DFT results

| compound | space group | system | functional | remark | total energy with respect to the P-6m2 configuration with 30% unlike-atom pairs [meV/atom] |
|---|---|---|---|---|---|
| NbSSe | P-3m1, No. 164 | ordering with P-3m1 symmetry, 10% of pairs unlike | PBE+D3(BJ) | - | -6.873 |
| TaScSbP | P6_3mc, No. 186 | - | RPBE | doubtful: it includes the strain energy of another functional's geometry | -43.67 |